DFT results

- CuCo3 [Cmmm]: RPBE formation enthalpy 0.13 eV/atom
- ordered CoCd0.5Zn0.5O2 [Cm]: PBEsol (remark: not the ground state; doubtful: it includes the strain energy of another functional's geometry) formation enthalpy -0.88 eV/atom
- TaPtTe4 [P2/m]: r2SCAN+D3(BJ) formation enthalpy -0.28 eV/atom
- ordered Ta0.5Nb0.5Re [C2/m]: LDA (remark: doubtful: it includes the strain energy of another functional's geometry) formation enthalpy -0.14 eV/atom
- Sn2CGe [Pmm2]: LDA formation enthalpy 0.68 eV/atom
- TaSiGe2 [R3m]: LDA+SOC (remark: doubtful: it includes the strain energy of another functional's geometry) formation enthalpy 0.61 eV/atom
- ordered SnS1.75Te0.25 [P3m1]: PBE+D3(BJ) formation enthalpy -0.45 eV/atom
- ordered In0.5Al0.5ScSe3 [R3]: PBE (remark: doubtful: it includes the strain energy of another functional's geometry) formation enthalpy -1.11 eV/atom
- Pb2TiSnO6 [Amm2]: PBE formation enthalpy -1.82 eV/atom
- ordered Sn0.5Ge0.5 [Imm2]: PBEsol formation enthalpy 0.05 eV/atom
- PbSnCTe [R3m]: SevenNet-l3i5 (machine-learned potential) (remark: doubtful: it includes the strain energy of another functional's geometry) formation enthalpy 0.51 eV/atom
- Pb2HfSnO6 [Pmm2]: r²SCAN (remark: doubtful: it includes the strain energy of another functional's geometry) formation enthalpy -2.27 eV/atom
- ordered Si0.5Sn0.5 [P63mc]: PBE formation enthalpy 0.16 eV/atom
- SnSi4Ge5 [I-4m2]: PBE formation enthalpy 0.06 eV/atom
- B4N3Sb [P-6m2]: LDA (remark: doubtful: it includes the strain energy of another functional's geometry) formation enthalpy 1.05 eV/atom
- ordered Ga1.5Al0.5AsBi [Cm]: PBE formation enthalpy -0.15 eV/atom
- K3BiCl6 [Fm-3m]: LDA (remark: doubtful: it includes the strain energy of another functional's geometry) formation enthalpy -1.76 eV/atom
- NbMoCo6 [P-6m2]: r²SCAN (remark: doubtful: it includes the strain energy of another functional's geometry) formation enthalpy 0.02 eV/atom
- vacancy-ordered double perovskite Rb2SnCl6: PBE formation enthalpy -1.53 eV/atom [experimental value: formation enthalpy -1529 kJ/mol (single crystal, 298 K)]
- TbCoIrGe2 [P4/nmm]: PBE formation enthalpy -0.62 eV/atom
- CsYCdN2 [P-4m2]: PBEsol formation enthalpy -0.43 eV/atom
- Co3Pd [C2/m], spins ferromagnetic: PBE (remark: doubtful: it includes the strain energy of another functional's geometry) formation enthalpy 0.09 eV/atom
- AuH4CoO4 [P-1]: r2SCAN+rVV10 (remark: doubtful: it includes the strain energy of another functional's geometry) formation enthalpy -0.86 eV/atom
- V2WC3 [P-62c]: PBEsol formation enthalpy -0.17 eV/atom